According to rev-vdW-DF2, the reaction BH2OC(CF3)(CHC(CF3)(O))* → BHOC(CF3)(CHC(CF3)(O))* + H* on Ir(211) (remark: the barrier may be far too high, as the path may not begin at the reactant's lowest pose) has a net Bader charge on the adsorbate in the transition state of -0.66 e.